Simulation summary

At the optB88-vdW level, Ca2O2BrCl (C2/m) shows a harmonic mean of the directional hole effective masses of 2.631 m_0.
At the DFT-PBEsol level, rhombohedral strontium hexafluoroplumbate (#148) (remark: doubtful) shows a harmonic mean of the directional hole effective masses of 7.554 m_0.
According to DFT-PBEsol, Fr2Ag3Au3S4 (P-1) has a harmonic mean of the directional hole effective masses of 0.478 m_0, a G_Hill of 6.62 GPa, a modulus of elasticity (Hill average) of 16.79 GPa, a frequency of the highest optical mode at Γ in the computed cell of 354.4 1/cm, a ν_VRH of 0.269 and a polycrystalline longitudinal sound velocity of 1.752 km s⁻¹.
At the DFT-PBEsol level, Ti3Pt3Ge2Si (I-4m2) shows a harmonic mean of the directional hole effective masses of 0.681 m_0, a G_Hill of 67.28 GPa, a modulus of elasticity (Hill average) of 178.5 GPa, a second-order elastic constant C11 of 275.0 GPa and a second-order elastic constant C12 of 97.36 GPa.
According to DFT-PBEsol, FrTl2NbSe4 (I-42m) has a harmonic mean of the directional hole effective masses of 0.553 m_0, a G_Hill of 6.11 GPa, a modulus of elasticity (Hill average) of 16.54 GPa, a second-order elastic constant C11 of 52.10 GPa, a second-order elastic constant C12 of 9.71 GPa and a second-order elastic constant C13 of 6.10 GPa.
According to DFT-PBEsol, tetragonal CdMgSSe (#115) has a harmonic mean of the directional hole effective masses of 0.408 m_0, a G_Hill of 16.16 GPa, a modulus of elasticity (Hill average) of 44.09 GPa, a second-order elastic constant C11 of 82.66 GPa and a second-order elastic constant C12 of 34.10 GPa.
At the DFT-PBEsol level, tetragonal RbLiH2Cl4 (#97) (remark: doubtful) shows a harmonic mean of the directional hole effective masses of 1.267 m_0.
At the TASK level, tetragonal diindium pentatelluride (#87) shows a harmonic mean of the directional hole effective masses of 0.568 m_0.
According to DFT-PBEsol, tetragonal Cs2AlCl5 (#107) (remark: doubtful) has a harmonic mean of the directional hole effective masses of 2.759 m_0.
At the vdW-DF3-opt1 level, tetragonal AlB2N2P (#119) shows a harmonic mean of the directional hole effective masses of 0.396 m_0.
According to r2SCAN-L, rhombohedral CdZnIn4O8 (#160) (remark: doubtful) has a harmonic mean of the directional hole effective masses of 1.520 m_0.
At the r2SCAN+D3(BJ) level, orthorhombic AgBC4P2N2 (#35) shows a harmonic mean of the directional hole effective masses of 1.746 m_0 and a frequency of the highest optical mode at Γ in the computed cell of 2324 1/cm.
According to DFT-PBEsol, orthorhombic Rb2Ag2TiSe4 (#21) has a harmonic mean of the directional hole effective masses of 0.690 m_0, a G_Hill of 13.16 GPa, a modulus of elasticity (Hill average) of 33.69 GPa, a ν_VRH of 0.280, a polycrystalline longitudinal sound velocity of 2.941 km s⁻¹ and a speed of sound (shear waves, polycrystal) of 1.625 km s⁻¹.
According to DFT-r2SCAN, half-Heusler VCoSn has a harmonic mean of the directional hole effective masses of 1.469 m_0, a G_Hill of 63.66 GPa, a modulus of elasticity (Hill average) of 169.0 GPa, a second-order elastic constant C11 of 284.6 GPa and a second-order elastic constant C12 of 102.4 GPa.
At the DFT-PBEsol level, orthorhombic Ga3AlBP5 (#44) shows a harmonic mean of the directional hole effective masses of 0.252 m_0, a G_Hill of 58.45 GPa, a modulus of elasticity (Hill average) of 145.7 GPa, a ν_VRH of 0.247 and an empirical Vickers hardness estimate of 8.827 GPa.
At the DFT-PBEsol level, Pb2H2O2ClBr (P3m1) shows a harmonic mean of the directional hole effective masses of 1.732 m_0, a G_Hill of 12.23 GPa, a modulus of elasticity (Hill average) of 33.45 GPa, a second-order elastic constant C11 of 57.63 GPa and a second-order elastic constant C12 of 36.52 GPa.